1. regular Si-O bond near the interface of HfO2/nitrided SiO2 on Si(001), 1.4 Å into the amorphous SiO2 from interface 2, the first interface of SiO2 with HfO2, total charge 0, reaction: among the atoms of Si-O + a free H atom, a step that breaks Hf-O and Hf-O and forms Hf-O, Hf-O, Hf-O and O-H: HSE06 hybrid DFT (remark: one path at one site in one model; a more direct path may be much lower; the path may cross electronic states; may include a change elsewhere in the stack; not checked against measurements) energy of the transition state relative to the neutral site alone and a free H atom 1.10 eV